monoclinic AgYSSe (P21), under 2 GPa by MACE-MPA-0 (machine-learned potential) -> V/N 23 Å³/atom